Computed values

* orthorhombic Nb2Mo3Si (Cmmm): HSE06 formation enthalpy -0.17 eV per atom
* Ca3PbSe4 (Pmmm): r²SCAN+SOC formation enthalpy -1.87 eV per atom
* orthorhombic Cd3STe2 (Imm2): BEEF-vdW formation enthalpy -0.51 eV per atom
* tetragonal PdPt5Fe2 (I4/mmm): r2SCAN (remark: not the ground state) formation enthalpy -0.28 eV per atom
* chalcopyrite AgAlSe2 (I-42d): rMS-RPBEl formation enthalpy -0.57 eV per atom
* tetragonal Au2ZnCl4 (I-4): PBEsol formation enthalpy -0.40 eV per atom
* InAl2GaAsBi3 (Pm): LDA (remark: doubtful: it includes the strain energy of another functional's geometry) formation enthalpy 0.00 eV per atom
* scheelite-type CaMoO4: r2SCAN (remark: doubtful: it includes the strain energy of another functional's geometry) formation enthalpy -2.80 eV per atom; vs measured: formation enthalpy = -2.6626 eV/atom (single crystal, 298 K)